Simulation summary

At the DFT-PBE level, CoRh (11-20) in P-6m2 (slab thickness = 9.3 Å) shows a mean nearest-neighbour distance of 2.501 Å, a distance between the top and bottom atomic planes of the slab of 7.981 Å and a minimum interatomic distance of 2.414 Å. According to PET-MAD-S 1.6 (machine-learned potential), a lead-on-magnesium substitution (Pb_Mg) in B2 ScMg (1 of 16 replaced) has a substitutional energy of -1.46 eV. Measurements on ZnSiN2 (Pna21) find a refractive index of 2.18 (film, at 676.4 nm, in the basal plane, TM guided mode, assumed to be n_y). According to DFT-PBEsol, ZnSiN2 (zinc silicon nitride) in R3m (remark: doubtful) has an average ε_∞ of 6.143 and a n_∞ (orientational average) of 2.479. According to PBEsol+SOC, Ge9SnSi2 in Cm (remark: doubtful: it includes the strain energy of another functional's geometry) has a heat of formation of 0.05 eV/atom. At the DFT (LDA) level, Te substituting for Br in InBr in Cmcm (1 in 12) (remark: doubtful: it includes the strain energy of another functional's geometry) shows a substitutional energy of 1.55 eV. According to DFT-PBE, a vanadium-on-hafnium substitution (site 1 of 2) in Hf2Si3C5 in Cm (1 of 6 replaced) (remark: doubtful: it relaxed to a cell whose proportions differ from the given one's by over 8%) has a substitutional energy of 0.48 eV. According to PBE0@PBE, a (100) slab of Li3PS4 (lithium thiophosphate) in I-42m (slab thickness = 5.5 Å) has a theoretical band gap E_g of 4.61 eV. According to DFT-PBE, Li3NbTe3S in R3m has a bulk elastic modulus of 10 GPa. At the PBE+D3(BJ) level, ZnMgSe2 (11-20) in P3m1 (slab thickness = 8.3 Å) shows a theoretical band gap E_g of 2.68 eV. At the SCAN level, a neutral Y interstitial in beta-Y2Si2O7 in C2/m (33-atom cell) shows a net spin magnetization integrated over the cell of 1 Bohr magnetons and a largest single-site spin moment (m_max) of 0.177 Bohr magnetons. According to DFT-PBEsol, a (001) thin film of Ta2HfC3 (slab thickness ca. 10 Å, Miller indices {110} in the underlying cubic lattice, Al substitution at the outermost Ta positions) has a theoretical band gap E_g of 0.00 eV. According to DFT-r2SCAN, a neutral Ti vacancy in TiSi in Cmmm (32-atom cell, Ti-rich) has a formation enthalpy of 1.63 eV.